Pt2VSSe5 in P3m1, non-spin-polarized | r²SCAN+rVV10 | D(E) averaged from about 0.4 eV below to about 0.4 eV above EF: 0.491 states/eV per atom
Zr6CN5 in C2/m, +2% uniaxial strain parallel to [010] | DFT (PBEsol) | D(E) averaged from about 0.4 eV below to about 0.4 eV above EF: 0.287 states/eV per atom | E_strained − E_unstrained: 5.628 meV per atom | stress along the uniaxial loading direction (positive for tension): 7.549 GPa
Ni5Pd in C2/m, non-spin-polarized | DFT (PBEsol) | D(E) averaged from about 0.4 eV below to about 0.4 eV above EF: 2.320 states/eV per atom | total energy relative to the FM-initialised calculation: 58.00 meV per Ni atom
C12H12Br2Cl2AuN2 in P-1, +2.4% axial strain along [100] at fixed cross-section | BEEF-vdW | D(E) averaged from about 0.4 eV below to about 0.4 eV above EF: 0.091 states/eV per atom
WV3O8 in Immm | r2SCAN meta-GGA | D(E) averaged from about 0.4 eV below to about 0.4 eV above EF: 0.359 states/eV per atom | spin polarisation of the electronic states near the Fermi level: 98.77 % | highest spin moment of any atom: 1.685 μB
ordered Sn0.5Ge0.5Pb5 in P3m1 | MS0 | D(E) averaged from about 0.4 eV below to about 0.4 eV above EF: 0.258 states/eV per atom
AlGa4Ir in I4/mcm, under biaxial strain of -2.4% in the (001) plane | DFT-LDA (remark: doubtful: the result may owe much to the strain of another method's geometry) | D(E) averaged from about 0.4 eV below to about 0.4 eV above EF: 0.376 states/eV per atom
SnSi6C3Ge4 in Cm | r2SCAN meta-GGA | D(E) averaged from about 0.4 eV below to about 0.4 eV above EF: 0.161 states/eV per atom
Mg3HfTi2Ag6 in Cmmm, +2% uniaxial strain along [100], other dimensions held | HISS | D(E) averaged from about 0.4 eV below to about 0.4 eV above EF: 0.387 states/eV per atom | spin polarisation of the electronic states near the Fermi level: 2.56 % | highest spin moment of any atom: 1.357 μB
In3Cu12Fe in P4/mmm, +4.5% uniaxial strain parallel to [100] | HSE12s | D(E) averaged from about 0.4 eV below to about 0.4 eV above EF: 0.233 states/eV per atom | spin polarisation of the electronic states near the Fermi level: -8.58 % | highest spin moment of any atom: 3.564 μB
AlPt2 in Pnma | rSCAN | D(E) averaged from about 0.4 eV below to about 0.4 eV above EF: 0.346 states/eV per atom
Li7Nb12O24 in P-1 | HSE06 hybrid DFT (remark: doubtful: the cell isn't fully relaxed) | D(E) averaged from about 0.4 eV below to about 0.4 eV above EF: 0.171 states/eV per atom
Al3Co2Fe in I4/mmm | revTPSS (remark: doubtful: the average over energy may be far from the value at the Fermi level itself, and can even change the other way) | D(E) averaged from about 0.4 eV below to about 0.4 eV above EF: 0.628 states/eV per atom
Ni7PtCoFe3 in Pmmm, (001)-plane biaxial strain: +1%, cell clamped out of plane | HSE06 hybrid DFT | D(E) averaged from about 0.4 eV below to about 0.4 eV above EF: 0.202 states/eV per atom | spin polarisation of the electronic states near the Fermi level: -5.21 % | highest spin moment of any atom: 3.538 μB | E_strained − E_unstrained: 2.907 meV per atom | ⟨σ∥⟩ (tension positive): 3.826 GPa
Fe2Si in P4/mmm, FM spin arrangement | DFT (PBEsol) | D(E) averaged from about 0.4 eV below to about 0.4 eV above EF: 0.731 states/eV per atom | spin polarisation of the electronic states near the Fermi level: 27.39 % | highest spin moment of any atom: 2.601 μB
V3Fe2 in C2/m | r2SCAN meta-GGA | D(E) averaged from about 0.4 eV below to about 0.4 eV above EF: 1.075 states/eV per atom
ordered Ba0.75Sr0.25TaIr in I4mm | vdW-DF-cx | D(E) averaged from about 0.4 eV below to about 0.4 eV above EF: 0.847 states/eV per atom
ordered Hf0.5Zr0.5Ga in C2, under biaxial strain of -1.5% in the (100) plane | DFT (PBEsol) | D(E) averaged from about 0.4 eV below to about 0.4 eV above EF: 0.594 states/eV per atom | E_strained − E_unstrained: 7.836 meV per atom | ⟨σ∥⟩ (tension positive): -4.320 GPa
Fe3B in Pnma, +1% uniaxial strain parallel to [001] | r2SCAN meta-GGA | D(E) averaged from about 0.4 eV below to about 0.4 eV above EF: 0.566 states/eV per atom | spin polarisation of the electronic states near the Fermi level: -46.33 % | highest spin moment of any atom: 2.574 μB
GaIn3PdSr in Cm | v2-sregTM | D(E) averaged from about 0.4 eV below to about 0.4 eV above EF: 0.388 states/eV per atom
Ca3Cr2O7 in I4/mmm | PBEsol+SOC (remark: not the ground state) | D(E) averaged from about 0.4 eV below to about 0.4 eV above EF: 0.410 states/eV per atom | highest spin moment of any atom: 1.744 μB | maximum absolute site-resolved orbital moment m_orb: 0.034 μB
Zn2PdAgTi8 in I4/mmm, +1% uniaxial strain parallel to [001] | optB86b-vdW | D(E) averaged from about 0.4 eV below to about 0.4 eV above EF: 0.820 states/eV per atom
VSiC2 in P3m1, +1% axial strain along [11-20] at fixed cross-section | DFT (PBEsol) | D(E) averaged from about 0.4 eV below to about 0.4 eV above EF: 0.386 states/eV per atom | E_strained − E_unstrained: 1.292 meV per atom | stress along the uniaxial loading direction (positive for tension): 3.714 GPa
PbSnSi4CGe5 in R3, under biaxial strain of +2.4% in the (0001) plane | HSE06 hybrid DFT | D(E) averaged from about 0.4 eV below to about 0.4 eV above EF: 0.058 states/eV per atom
Al5IrCoTa in P1 | HSE06 hybrid DFT | D(E) averaged from about 0.4 eV below to about 0.4 eV above EF: 0.313 states/eV per atom
Nb2VPd12 in I4/m | DFT (PBEsol) | D(E) averaged from about 0.4 eV below to about 0.4 eV above EF: 0.886 states/eV per atom
AuNi9Si2 in P4/mmm | DFT (PBEsol) | D(E) averaged from about 0.4 eV below to about 0.4 eV above EF: 1.138 states/eV per atom | spin polarisation of the electronic states near the Fermi level: -12.21 % | highest spin moment of any atom: 0.163 μB
ordered Hf0.5Zr0.5V3Ge2 in Amm2 | r²SCAN+D3(BJ) (remark: doubtful: the average over energy may be far from the value at the Fermi level itself, and can even change the other way) | D(E) averaged from about 0.4 eV below to about 0.4 eV above EF: 0.481 states/eV per atom
TaSTe in F-43m, on the lattice of HfSTe | LAK | D(E) averaged from about 0.4 eV below to about 0.4 eV above EF: 0.672 states/eV per atom
AgV6Se8 in R-3 | r2SCAN meta-GGA | D(E) averaged from about 0.4 eV below to about 0.4 eV above EF: 0.759 states/eV per atom | G_Hill: 21.40 GPa | Young's modulus (Voigt–Reuss–Hill average): 58.32 GPa | elastic tensor component C11: 91.00 GPa | elastic tensor component C12: 51.34 GPa | elastic tensor component C13: 48.26 GPa
Pt4Zr2HfGe2Si2 in Immm | SOGGA | D(E) averaged from about 0.4 eV below to about 0.4 eV above EF: 0.317 states/eV per atom
Ti2HfN3 in C2/m | DFT-LDA | D(E) averaged from about 0.4 eV below to about 0.4 eV above EF: 0.394 states/eV per atom